DFT results

ZrRhPtIn in I-4m2, no. 119 was studied in DFT (PBEsol) (remark: doubtful), where its resistivity at 300 K equals 29.7 μΩ cm.
Within DFT-LDA, AlSCl in P3m1, no. 156 (+0.5% [1-100] uniaxial strain) is found to have a theoretical band gap of 3.49 eV.
Within r2SCAN+SOC, GeSi8C in R3m, no. 160 (lattice parameters set to SnSi8C values) is found to have a theoretical band gap of 0.00 eV.
Within r2SCAN meta-GGA, RbAgSi2 in P4/mmm, no. 123 is found to have a volume of 46.4 Å³ per atom.
Within r2SCAN meta-GGA, Cd3Hg2Se5 in R3m (-1% biaxial strain in the (10-10) plane) is found to have a volume of 28.9 Å³ per atom.
YLa2Ga3 in P4/mmm, no. 123 was studied in OFR2, where its density of states within about 0.2 eV of the Fermi level equals 0.466 states/eV per atom.
Within PBEsol+SOC, CaFe2Si2 in I4/mmm, no. 139 (+2% [100] uniaxial strain) is found to have a density of states within about 0.2 eV of the Fermi level of 0.877 states/eV per atom, a largest spin moment on one atom of 1.471 μB and a largest orbital moment on one atom, in size of 0.043 μB.
Within r2SCAN meta-GGA, Cd2Mg3S2Te3 in R3m, no. 160 ((0001)-plane biaxial strain: +2%, cell clamped out of plane) is found to have a lowest optical phonon at the zone centre (negative if imaginary) of 25.91 cm⁻¹.
Within DFT (PBEsol), ordered Mg0.5Zn0.5S in I-42d, no. 122 is found to have a highest zone-centre vibration of the computed cell of 352.4 cm⁻¹.
Ca3BN3 in P4/mmm, no. 123 was studied in DFT (PBEsol), where its lowest optical phonon at the zone centre (negative if imaginary) equals 106.5 cm⁻¹, its mean lattice thermal conductivity at 300 K equals 10.24 W/(m K), its lattice thermal conductivity across the c axis at 300 K equals 12.79 W/(m K), its lattice thermal conductivity along the c axis at 300 K equals 5.145 W/(m K) and its mean lattice thermal conductivity at 300 K with a single isotope of each element equals 10.49 W/(m K).
BeMgSnSiP4 in I-4 was studied in r2SCAN meta-GGA, where its formation energy equals -0.36 eV per atom.
Sc2AlN3 in I4/mmm, no. 139 was studied in DFT (PBEsol) (remark: without LO-TO splitting), where its highest zone-center phonon frequency equals 709 cm⁻¹.
Within DFT (PBEsol), PtCuZn4 in C2/m is found to have a volume of 13.4 Å³ per atom.
NiCu2In in P4/mmm, no. 123 was studied in PET-OMat-S (machine-learned potential), where its lowest optical phonon at the zone centre (negative if imaginary) equals 115.0 cm⁻¹.
Within r2SCAN meta-GGA, Tl2H2I3Br in Fmm2, no. 42 is found to have a lattice constant a of 8.267 Å, a lattice constant b of 11.28 Å, a lattice constant c of 11.24 Å, a density of 5.520 g/cm³ and a mean distance to the nearest neighbour of 2.256 Å.
LiCuGa2Se4 in I-4 (+0.75% uniaxial strain along [110]) was studied in DFT (PBEsol) (remark: doubtful), where its mean electronic relative permittivity equals 8.436 and its long-wavelength refractive index (mean over directions) equals 2.904.